Calculated properties

r2SCAN+U+rVV10 run on Mn₂NiBi₂O₈ in C2/m, #12 finished: shear modulus = 43 GPa, Young's modulus = 117 GPa